B1 columbium carbide
functional: DFT (r2SCAN)
density: 7.74 g/cm3
energy relative to competing phases: 8 meV/atom
E_coh per atom: 7.65 eV per atom
Fermi-level density of states: 0.35 per eV per atom
lab value: density = 7.82 g/cm³ (cubic, theoretical (fully dense)), cohesive energy = 8.17 eV per atom (cubic, atomization energy from thermochemical data at 298 K)

tetragonal Rh₂ThLi (P4/mmm)
functional: DFT (r2SCAN)
density: 10.67 g/cm3
energy relative to competing phases: -68 meV/atom
E_coh per atom: 5.30 eV per atom
Fermi-level density of states: 0.32 per eV per atom

monoclinic GaPdY₂ (P2₁/m)
functional: DFT (r2SCAN)
density: 6.37 g/cm3
energy relative to competing phases: 44 meV/atom
E_coh per atom: 4.60 eV per atom
Fermi-level density of states: 0.64 per eV per atom

monoclinic BiTeO₃I (P2₁/c)
functional: r2SCAN+rVV10
density: 6.81 g/cm3
energy relative to competing phases: -5 meV/atom
E_coh per atom: 3.62 eV per atom